Simulation summary

beta-silicon nitride [P63/m, hexagonal], point defect V_Si, charge -3, spin 1/2, about Cs symmetry, nucleus: N with 2 Si at 1.65 to 1.66 Å, with the most spin | DD-PBE0 on HSE06 geometries | isotropic ¹⁴N hfcc: 26.6 MHz | ¹⁴N dipolar HFCC A_dip (A∥ = A_iso + 2A_dip): 36.2 MHz | ¹⁴N quadrupole coupling constant e²qQ/h: 5.00 MHz | atomic spin population (Voronoi partitioning): 0.740 electrons
wurtzite gallium nitride [P63mc, hexagonal], (Sn_Ga–V_Ga) defect complex, charge -1, spin 1/2, about C1 symmetry, nucleus: N with 3 Ga at 1.92 to 1.93 Å, with the most spin | DD-PBE0 on HSE06 geometries | isotropic ¹⁴N hfcc: 34.9 MHz | ¹⁴N dipolar HFCC A_dip (A∥ = A_iso + 2A_dip): 38.1 MHz | ¹⁴N quadrupole coupling constant e²qQ/h: 3.98 MHz | atomic spin population (Voronoi partitioning): 0.831 electrons
wurtzite aluminum nitride, point defect N_Al, charge -1, spin 1/2, about Cs symmetry, nucleus: N with 2 N at 1.45 Å, part of the defect and with the most spin | PBEsol on HSE06 geometries | isotropic ¹⁴N hfcc: 41.8 MHz | ¹⁴N dipolar HFCC A_dip (A∥ = A_iso + 2A_dip): 32.1 MHz | ¹⁴N quadrupole coupling constant e²qQ/h: 4.51 MHz | atomic spin population (Voronoi partitioning): 0.560 electrons
sinoite (disilicon dinitride oxide), (Al_Si–V_O) defect complex, charge 0, spin 1/2, about C1 symmetry, nucleus: N with 3 Si at 1.71 to 1.74 Å, 1.71 Å from the atom with the most spin, the highest in isotropic coupling's size of 3 such | hybrid DFT (HSE06) (remark: this charge is never the stable one) | isotropic ¹⁴N hfcc: 23.1 MHz | ¹⁴N dipolar HFCC A_dip (A∥ = A_iso + 2A_dip): 3.38 MHz | ¹⁴N quadrupole coupling constant e²qQ/h: -2.26 MHz | quadrupolar asymmetry parameter ηQ: 0.20 | atomic spin population (Voronoi partitioning): 0.066 electrons | integrated s spin density inside the atomic PAW sphere: 0.008 electrons